Calculated properties

Calculations on FeCo2Ga (P4/mmm) with DFT (PBEsol) yield an electronic density of states near the Fermi level (within about 0.2 eV) of 0.454 states/eV per atom, a ⟨v_F⟩ of 3.693 10⁵ m/s, a DOS spin polarization near E_F of 12.34 %, a shear modulus (VRH average) of 86.72 GPa, a polycrystalline Young's modulus (Hill) of 228.6 GPa and a stiffness matrix element C11 of 351.6 GPa.
Calculations on NbAg8 (I4/mmm) with r2SCAN-L yield an electronic density of states near the Fermi level (within about 0.2 eV) of 0.804 states/eV per atom.
With AM05, we obtain for Sr2MnNbO6 (Fm-3m) (started as Fm-3m) an electronic density of states near the Fermi level (within about 0.2 eV) of 0.271 states/eV per atom, a DOS spin polarization near E_F of 31.20 % and a max. atomic spin moment m_s of 2.963 Bohr magnetons.
With r2SCAN+rVV10, we obtain for tetragonal yttrium disilicide (+1% biaxial strain in the (110) plane) an electronic density of states near the Fermi level (within about 0.2 eV) of 0.400 states/eV per atom.
With DFT (PBEsol), we obtain for TlCuO2 (P63/mmc) (-1.5% biaxial strain in the (0001) plane) (remark: doubtful: the average over energy may be far from the value at the Fermi level itself, and can even change the other way) an electronic density of states near the Fermi level (within about 0.2 eV) of 0.656 states/eV per atom.
Calculations on SrZn5 (F-43m) with MS-PBEl yield an electronic density of states near the Fermi level (within about 0.2 eV) of 0.369 states/eV per atom.
Calculations on RuPdP (F-43m) with AM05 yield an electronic density of states near the Fermi level (within about 0.2 eV) of 0.384 states/eV per atom and a ⟨v_F⟩ of 7.324 10⁵ m/s.
Calculations on Cd5Al2 (I4/mmm) (at 2.5 GPa) with DFT (r2SCAN) yield an electronic density of states near the Fermi level (within about 0.2 eV) of 0.268 states/eV per atom.
Calculations on MnFe3C4 (Pmm2) (on the lattice of MnFe3B4) with hybrid DFT (HSE06) (remark: doubtful: a control may not isolate what it is meant to, or may not be quite as described) yield an electronic density of states near the Fermi level (within about 0.2 eV) of 0.300 states/eV per atom, a DOS spin polarization near E_F of 36.54 % and a max. atomic spin moment m_s of 2.901 Bohr magnetons.
With DFT (PBEsol), we obtain for Mn5Pt (Pmmm) (on the lattice of Mn5Co) an electronic density of states near the Fermi level (within about 0.2 eV) of 0.901 states/eV per atom.
With hybrid DFT (HSE06), we obtain for Ni2Al (I4/mmm) an electronic density of states near the Fermi level (within about 0.2 eV) of 0.358 states/eV per atom and a ⟨v_F⟩ of 6.255 10⁵ m/s.
With DFT (PBEsol), we obtain for indium(I) selenide (In2Se) (Fmm2) (at 1.5 GPa) an electronic density of states near the Fermi level (within about 0.2 eV) of 0.352 states/eV per atom and a ⟨v_F⟩ of 7.434 10⁵ m/s.
With DFT (r2SCAN), we obtain for FeCo3Au3 (Cm) an electronic density of states near the Fermi level (within about 0.2 eV) of 0.623 states/eV per atom, a DOS spin polarization near E_F of -60.28 % and a max. atomic spin moment m_s of 3.095 Bohr magnetons.
With rMS-RPBEl, we obtain for ZnGeH6 (R-3) an electronic density of states near the Fermi level (within about 0.2 eV) of 0.117 states/eV per atom.
Calculations on SrAuSn2Ge (I4mm) with BEEF-vdW yield an electronic density of states near the Fermi level (within about 0.2 eV) of 0.358 states/eV per atom.
Calculations on InMoN2 (R-3m) with DFT (PBEsol) yield an electronic density of states near the Fermi level (within about 0.2 eV) of 0.587 states/eV per atom and a ⟨v_F⟩ of 3.769 10⁵ m/s.